CH2C(CH)CH2 adsorbed on Al/Ru-terminated RuAl(110) by rev-vdW-DF2 (remark: this method missed its lab check) -> ΔE_f [CH4(g)/H2(g) reference] 3.38 eV
oxygen vacancy (V_O) in amorphous indium silicon oxide with In:Si = 5:1, mean over sites, Fermi level at the conduction band minimum, against ½O2 by HSE06 hybrid DFT (remark: a learned potential made the glass; not checked against measurements) -> charged-state formation energy (q = +2) 2.68 eV